DFT results

formula, case, theory, remark, net spin on the atom (in its Voronoi cell) [electrons]
baddeleyite-type HfO2, "iridium substituting for hafnium (IrHf), charge -2, spin 1/2, about C1 symmetry, nucleus: Hf with 7 O at 2.05 to 2.27 Å and 1 Ir at 2.85 Å, 2.85 Å from the atom with the most spin", DD-PBE0 on HSE06 geometries, this charge is never the stable one, -0.004
4H-SiC, "complex formed by vanadium substituting for silicon and phosphorus substituting for carbon, 4H polytype, charge +1, spin 1/2, on the quasi-cubic site of C and the quasi-cubic site of Si, about Cs symmetry, nucleus: Si with 4 C at 1.86 to 1.93 Å, 2.69 Å from the atom with the most spin, mean of 2 alike", r2SCAN on HSE06 geometries, -, 0.014